DFT results

Compound; Symmetry; Method; Remark; Energy of mixing from PtCuTe2 and PtCuS2 in the P4/mmm structure [meV/atom]
Cu2Pt2TeS3; I4/mmm; SevenNet-l3i5 (machine-learned potential); doubtful: the cell and its end members may not have kept one structure; 29.20